Simulation summary

Q: What does RPBE//rev-vdW-DF2 give for Rh(C2H4)Cp adsorbed on Rh(111) (remark: the same calculation in rev-vdW-DF2 missed its lab check)?
A: The formation energy (against Rh(s), CH4(g) and H2(g)) is 8.94 eV.

Q: What does HISS give for a vacancy of Hf in HfSiO4 (I41/amd) (net spin 1 μB at charge -1 and 0 μB at charge -2) (remark: one charge is never the lowest (negative U))?
A: The mass-weighted displacement ΔQ between the charge states (-1/-2) is 2.73 amu^½ Å and the largest displacement of an atom between the charge states (-1/-2) is 0.18 Å.

Q: What does rev-vdW-DF2 give for cyclo[CH(O)CHCHCHCH](ads) on Ru(10-11)?
A: The net Bader charge on the adsorbate is -0.92 e, the work function change on adsorption (one adsorbate per 0.93 nm²) is -0.73 eV and the highest harmonic wavenumber of the adsorbate is 3061 cm-1.

Q: What does HSE06 give for H_ad–Ti_W complex, free-standing 2H-phase WSe2 single layer (remark: the same atoms are lower as another defect; a lower bound, as the guest's own compounds aren't counted; not checked against measurements)?
A: The formation energy when neutral (W-rich, with Ti from hcp Ti and H from H2 gas) is -0.15 eV and the formation energy when neutral (Se-rich, with Ti from hcp Ti and H from H2 gas) is -2.10 eV.

Task: estimate the optB88-vdW//r²SCAN+rVV10 result for tetrakis(dimethylamido)zirconium adsorbed on a full inhibitor layer of aniline (bound by aniline → C6H6N* + ½ H2; 4.5 per nm²), less one molecule per cell, on TiN(100) (clean surface) (1.78 nm² of surface per supercell) (remark: not checked against measurements).
Answer: molecular adsorption energy (negative if bound) -0.99 eV

Task: estimate the HSE06+rVV10 on r²SCAN+rVV10 geometries result for one Ti atom on free-standing pristine monolayer h-BN, at 4% biaxial tension (remark: the same calculation in r2SCAN+rVV10 missed its lab check).
Answer: binding energy (at its deepest site, against the free atom, positive if bound) 0.90 eV and energy relative to the free atom (at the transition state for passing through) 2.47 eV

Task: estimate the ωB97X-D3(BJ) result for gaseous GeCl2(NCMe)⁺ (doublet, cation of: (acetonitrile)dichlorogermanium).
Answer: Hirshfeld charge on the Ge atom 0.56 e, Hirshfeld charge on each Cl atom -0.01 e, Hirshfeld charge on the acetonitrile ligand 0.47 e, Hirshfeld spin population on the Ge atom 0.61, Hirshfeld spin population on each Cl atom 0.16 and Hirshfeld spin population on the acetonitrile ligand 0.07

Task: estimate the ωB97M-V//r²SCAN+rVV10 result for the reaction Ge-H* + SiH2Cl2 → Ge-Cl* + SiH3Cl on dimerized (100) face of Si0.5Ge0.5 (2×1 reconstruction, every dimer atom singly H-terminated) (1.22 nm² of surface per supercell) (remark: r2SCAN+rVV10 missed its lab check on barriers; one random arrangement of the alloy).
Answer: activation barrier (from the adsorbed state) 1.53 eV and transition-state energy (relative to the separated reactants) 1.14 eV

Q: What does r²SCAN on HSE06 geometries give for a nearest-neighbor V_O–V_O pair in ZrHfO4 (Pc) (polar orthorhombic phase, Hf and Zr in alternate (001) planes, charge -1, spin 1/2, on the O site with 2 Hf and 2 Zr at a mean 2.19 Å and the O site with 2 Hf and 2 Zr at a mean 2.19 Å, about C1 symmetry, nucleus: Zr with 6 O at 2.09 to 2.33 Å, 3.44 Å from the atom with the most spin) (remark: hardly checked against measurements for such a metal; this charge is never the stable one; the orbital term is left out, and may be large; the isotropic part lacks core polarization; in a test radical the isotropic part was over 25% off the all-electron value)?
A: The axial ⁹¹Zr hyperfine coupling b (A∥ = a + 2b) is 1.91 MHz.

Task: estimate the r²SCAN result for an In atom (bonded to 5 O; 3.14 Å from the defect) at an O vacancy holding one H (charge +1; as H on metal; the missing O was bonded to 1 In, 1 Ga and 1 Zn; nearest metals In at 1.8 Å, Zn at 2.5 Å, Ga at 2.6 Å, In at 3.2 Å and Zn at 3.4 Å) in amorphous In-Ga-Zn oxide (In:Ga:Zn = 1:1:4) (remark: such values missed their lab check, which had only other elements; a learned potential made the glass).
Answer: quadrupole coupling C_Q of ¹¹⁵In 246 MHz and field-gradient asymmetry η 0.83

Task: estimate the HSE06 result for a Si vacancy with added 3 H near the interface of HfO2/SiO2 on Si0.75Ge0.25(001) strained to Si (distance into Si0.75Ge0.25 from interface 1: 3.1 Å (upper (001) face of Si0.75Ge0.25, SiO2 overlayer)) (remark: one site in one model; this method missed its lab check).
Answer: isotropic Si-29 hyperfine coupling of the atom with the most spin (charge state 0) -297.2 MHz

Q: What does rev-vdW-DF2 give for the reaction SiF(CH3)2* → Si(CH3)2* + F* on Mo(110)?
A: The Si-F distance in the transition state (breaking bond) is 2.38 Å, the magnitude of the transition state's imaginary frequency (rigid slab) is 115 cm-1, the net Bader charge on the adsorbate in the transition state is -0.71 e and the zero-point correction to the forward barrier is -0.04 eV.

Task: estimate the r²SCAN result for a silicon dangling bond (three oxygen neighbors) with added fluorine near the interface between SiO2 and the polar faces of 4H-SiC (4.6 Å from interface 1 on the amorphous SiO2 side, Si-face (0001) 4H-SiC/SiO2 interface) (remark: one site in one model; the site was built around H, so may be tight; a lower structure may be missing; not checked against measurements).
Answer: passivation reaction energy (negative if exothermic) exchanging atoms with F2 molecules (Fermi level at mid-gap of 4H-SiC) -5.99 eV and passivation reaction energy (negative if exothermic) from HF, releasing 1/2 H2 (Fermi level at mid-gap of 4H-SiC) -3.17 eV

Task: estimate the optB88-vdW//rev-vdW-DF2 result for the reaction Ir(MeCp)(chd)(g) + 63/4 O2(g) → Ir(s) + 12 CO2(g) + 15/2 H2O(g) (chd: 1,3-cyclohexadiene) (remark: this method missed its lab check, putting depositions too far uphill).
Answer: electronic reaction energy -66.25 eV, reaction free energy with each gas at 1 bar (200 °C) -67.48 eV, reaction free energy with each gas at 1 bar (300 °C) -67.82 eV and reaction free energy with each gas at 1 bar (400 °C) -68.17 eV

Task: estimate the B3LYP-D4/C-PCM result for the second transition state in the aqueous oxidation of the Si-H bond of Si(SiH3)3-H (a cluster model of silicon) by H2O2 (3 further explicit waters, etchant at 1 mol/L, multistep oxidation; at this point: H-O forms, Si-H breaks and O-O breaks).
Answer: Si-H distance (bond to the leaving group) 1.548 Å and magnitude of the imaginary frequency 540 cm-1

Q: What does r²SCAN+rVV10 give for wurtzite Al0.83Sc0.17N doped with 8.33% La on the cation sites (zero stress, one Al36Sc8La4N48 special quasirandom structure (SQS), single-domain)?
A: The clamped-ion piezoelectric constant e33 is -0.57 C/m², the internal-strain part of the piezoelectric constant e33 is 2.62 C/m² and the clamped-ion elastic constant C33 is 381 GPa.

Task: estimate the r²SCAN+rVV10 result for ZnEt2 adsorbed on fluorinated wurtzite ZnO(10-10), with 11.9 F per nm² (0.50 intact molecules per nm²) (remark: not checked against measurements; the surface is metastable, as it has a lower form; a bond of the surface opens).
Answer: adsorption energy (negative if bound) -1.17 eV

Q: What does ωB97M-V//ωB97X-D3(BJ) give for the gas-phase dissociation RuCpH(CO)2⁻ → RuCp(CO)2⁻ + H (remark: not checked against measurements; the ion is at best metastable; a dipole-bound anion wouldn't show in this basis)?
A: The dissociation energy at 0 K is 1.37 eV.

Task: estimate the r²SCAN+rVV10 result for the added Al atom (originally bonded to 5 F) carrying 2 H (the surface has 2 F fewer) on α-AlF3(01-12) with one added AlF3 unit (1.92 nm² cell) (remark: a state may be metastable).
Answer: Bader charge of the Al atom 2.50 e, total Bader charge of the ligands -1.49 e, outward displacement of the Al atom -0.01 Å, length of the Al atom's shortest bond to the surface 1.86 Å and number of the Al atom's remaining bonds to the surface 3

Task: estimate the optB88-vdW//rev-vdW-DF2 result for the reaction Si2Cl6* → 2 SiCl3* on Si-terminated NbSi2(10-12) precovered with 3.9 CH3O per nm² (1.53 nm² cell) (remark: the same calculation in rev-vdW-DF2 missed its lab check on clean surfaces' barriers; the surface itself rearranges; the layer rearranges into a higher form than its reference, and a lower one may exist; the clean surface's value is doubtful; only an estimate, as no saddle converged; it binds differently on the clean surface).
Answer: energy of the transition state less that on the clean surface, both relative to the gas 0.16 eV

Task: estimate the r²SCAN+rVV10 result for (cyclopentadienyl)tris(dimethylamido)hafnium adsorbed on a full inhibitor layer of bis(dimethylamino)dimethylsilane (bound by SiMe2(NMe2)2 + H* → SiC4H12N* + C2H7N; 1.7 per nm²) on a-HfO2 with an OH site density of 6.7 sites/nm² (1.19 nm² of surface per supercell) (remark: not checked against measurements; one patch of a glass that a learned potential made).
Answer: molecular adsorption energy (negative if bound) -0.79 eV

Task: estimate the ωB97M-V/SMD//B3LYP-D4 with 12 explicit outer waters result for aqueous [Cr(OH)4(H2O)2]⁻ (octahedral, quartet).
Answer: mean total intrinsic atomic orbital charge on the outer waters -0.51 e

Q: What does r²SCAN+rVV10 with PBEsol's Born charges and ε∞ give for anatase-phase TiO2 with 1 Ti replaced by In and 1 O replaced by F in a cell of 8 formula units (lowest arrangement found, stress-free, space group Cmm2, the ideal anatase cell's axes a ≤ b, single domain at 0 K and fixed strain) (remark: this method missed its lab check)?
A: The mean static permittivity is 46.9, the static permittivity along a is 42.1, the static permittivity along b is 75.0 and the static permittivity along c is 23.6.

Task: estimate the optB88-vdW//r²SCAN+rVV10 result for the reaction aniline → NHPh* + H* (by N-H scission, opening one of the surface's Si-N bonds) on Cl- and NH-capped β-Si3N4(0001) (6.0 and 6.0 sites/nm², respectively) (1.50 nm² of surface per supercell) (remark: r2SCAN+rVV10 missed its lab check on barriers; a higher saddle may lie on the way).
Answer: activation barrier (from the adsorbed state) 2.75 eV and transition-state energy (relative to the separated reactants) 2.24 eV